Calculated properties

Formula & Case & Functional & Remark & Nuclear quadrupole interaction constant C_Q(¹¹⁵In) [MHz] & η$_Q$ \\
\hline
amorphous InGaZnO4 & In atom (bonded to 6 O; 2.93 Å from the defect) at interstitial H (charge +1; as a hydroxyl; nearest metals Ga at 2.3 Å, Zn at 2.6 Å, In at 2.8 Å, In at 2.9 Å and In at 3.0 Å) & r2SCAN & such values missed their lab check, which had only other elements; a learned potential made the glass; includes a lasting rearrangement of the glass & -144 & 0.76 \\